Computed values

crystal, case, theory, remark, result
hydroxyl-covered monoclinic HfO2(-111) with OH densities of 2.3 nm⁻² (terminal) and 2.3 nm⁻² (bridging), "F atom (bonded to Hf; one of 2 alike) of intact adsorbed HfF4, coverage 0.76 per nm²", r²SCAN ΔSCF on r²SCAN+rVV10 geometries, "its lab check passed, but had no case like this", "EB(F 1s) (adsorbate-free surface E_vac = 0, calibrated to one experimental line) 689.34 eV"
"Si(100)-(2×1), with one H on each dimer atom", "etch step (*Ge)(*Si)(*SiH)SiF + HF(g) → (*Si)(*SiH)SiF2 + *GeH (HF breaking the Si-Ge back bond; Ge in place of one of the site's Si neighbours), 1.18 nm² cell", HSE06-D3(BJ)//r²SCAN+rVV10, not checked against measurements, "adsorption energy of the reactant in the initial state, negative when bound -0.32 eV; energy change from the separated reactants to the product -0.50 eV"
gas-phase reaction GaF3 + HCl → GaClF2 + HF, -, PW6B95-D3(BJ)//ωB97X-D3(BJ), the same calculation in ωB97M-V missed its lab check on activation energies, activation enthalpy ΔH‡ at 298 K for the singlet pathway from isolated reactants -33.6 kJ mol⁻¹
amorphous-SiO2/β-Ga2O3(010) stack, Ga atom (bonded to 4 O at 1.83 to 1.87 Å; 5.4 Å into the β-Ga2O3 from the interface) in a stack, DFT-HSE06, one small model of the interface, IAO-derived net atomic charge q(Ga) in the ground state 1.14 e